First-principles data

| crystal | symmetry | observed | theory | result |
|---|---|---|---|---|
| Bi4Ti3O12 | Cc | Bi4Ti3O12 (phase not stated): refractive index 2.59 (single crystal) | r2SCAN shifted to the HSE06 gap + spin-orbit coupling | n(0) 2.43; high-frequency dielectric constant 5.90; refractive index at 589 nm 2.53; long-wavelength Δn 0.058; birefringence Δn at 589 nm 0.070; Abbe number (ν_d) 19 |
| FrBiTe₂ | R-3m | - | r2SCAN+rVV10 shifted to the HSE06 gap | n(0) 3.29; high-frequency dielectric constant 10.8; refractive index at 589 nm 4.66; long-wavelength Δn 0.338; birefringence Δn at 589 nm 1.229; threshold energy for direct absorption of 1 per micrometer 1.83 eV |
| BaPb₂MnBr₈ | P2/m | - | r2SCAN+U+rVV10 shifted to the HSE06 gap | n(0) 2.03; high-frequency dielectric constant 4.12; refractive index at 589 nm 2.11; long-wavelength Δn 0.041; birefringence Δn at 589 nm 0.043; Abbe number (ν_d) 17 |
| MgNb₃O₈ | Cm | - | r2SCAN shifted to the HSE06 gap | n(0) 3.58; high-frequency dielectric constant 12.8; refractive index at 589 nm 1.38; long-wavelength Δn 1.874; birefringence Δn at 589 nm 1.123; threshold energy for direct absorption of 1 per micrometer 0.81 eV |